First-principles data

Task: estimate the r2SCAN meta-GGA result for the palladium telluride Pd₂Te [Pnma].
Answer: avg. Bader charge (Pd) -0.13 e and avg. Bader charge (Te) 0.26 e

Q: What does r2SCAN meta-GGA give for the Y-Co-In compound Y₆CoIn₂ [Fm3̄m]?
A: The mean Bader atomic volume of yttrium is 21.4 Å³, the mean Bader atomic volume of cobalt is 26.8 Å³ and the mean Bader atomic volume of indium is 48.5 Å³.

Q: What does r2SCAN meta-GGA give for the Ba-Pd-Pt-Sn compound Ba₂Pd₄PtSn₃ [P4̄m2]?
A: The ρλ along the worst axis is 33.0 ×10⁻¹⁶ Ω m².

Q: What does HSE06 hybrid DFT give for the cesium iron bromide CsFeBr₄ [Pnma]?
A: The calculated energy band gap is 3.08 eV.